Calculated properties

Formula  Space group  System  Theory  Remark  Result  expt.
Sc3Pd12Al  P4/mmm  neutral boron at an interstitial site (B_i), supercell size: 32 atoms, reference: pure elements  SOGGA  doubtful: it includes the strain energy of another functional's geometry  defect formation enthalpy ΔHf -1.73 eV  -
Pt4Zn3Ga(100) surface  I4/mmm  film thickness 6.0 Å  r2SCAN  -  surface energy per unit area 1.65 J/m²  -
HgZn2SSe2(100) surface  I-4m2  film thickness 8.0 Å  PBEsol  -  computed bandgap energy 1.06 eV  -
Ag2Al  C2/c  (100) surface, 14.2 Å film  PBEsol  -  vacuum work function 4.32 eV  -
PtNi4  I4/m  -  r2SCAN  -  N(E) within ~0.2 eV of EF 1.162 states/eV per atom; spin polarization near EF -74.10 %; maximum atom-resolved spin moment 0.831 Bohr magnetons  -
Zr3TiS8  -  neutral S vacancy (next to 3 Zr) in a sheet, 36-atom cell  HISS  doubtful: a hybrid seldom loses a moment, so this one has probably kept a false state from its start  computed largest spacing between adjacent energy levels near the Fermi level 1.564 eV; computed energy gap between occupied and unoccupied states 1.564 eV; total magnetization of the cell 0.000 Bohr magnetons; maximum atom-resolved spin moment 0.827 Bohr magnetons  -
Ni2AlP(010) surface  P2_1/c  film thickness 13.6 Å  PBEsol  -  N(E) within ~0.2 eV of EF 0.424 states/eV per atom  -
In7GaTe2Se6  P3m1  neutral vacant indium site (Va_In) (site 6 of 7), supercell size: 48 atoms, reference: pure elements  r²SCAN+rVV10  -  defect formation enthalpy ΔHf 2.77 eV  -
MgYPdAg(110) surface  F-43m  film thickness 7.2 Å  PBEsol  -  computed bandgap energy 0.00 eV  -
BaAg2InSe4  I-42m  neutral vacant barium site (Va_Ba), simulation box of 32 atoms  mBEEF  doubtful: the average over energy may be far from the value at the Fermi level itself, and can even change the other way  N(E) within ~0.4 eV of EF 0.292 states/eV per atom  -
Ta2W4CN5  P3m1  -  SevenNet-0 (machine-learned potential)  -  bulk modulus 344 GPa  -
CsC(010) surface  Pnma  film thickness 7.4 Å  HSE06  doubtful: the cells may differ in a second way, such as a distortion that only some of them made, so their differences needn't come from the stated change  surface energy per unit area 0.21 J/m²  -
Hf2TaNbCr2N6  C2  -  PBEsol  -  ΔH_mix relative to HfNbCrN3 (C2/m) and HfTaCrN3 (C2/m) -2.383 meV atom⁻¹; Poisson's ratio (Voigt–Reuss–Hill average) 0.284; vL (polycrystal) 6.512 km s⁻¹; S-wave velocity of the polycrystalline material 3.575 km s⁻¹; θD^el 546.1 K  -
Ta4AuSiC2  P-6m2  -  HISS  -  N(E) within ~0.4 eV of EF 0.303 states/eV per atom  -
Nb3V8Mo  P3m1  zirconium at the niobium position (Zr_Nb) (next to 4 Nb and 12 V), 1 in every 9 substituted  r2SCAN  -  N(E) within ~0.4 eV of EF 0.900 states/eV per atom  -
tetragonal SrHfO3  I4/mcm  -  r2SCAN  -  computed largest spacing between adjacent energy levels near the Fermi level 4.653 eV; computed energy gap between occupied and unoccupied states 4.653 eV  SrHfO3 (cubic perovskite, Pm-3m): band gap 6.1 eV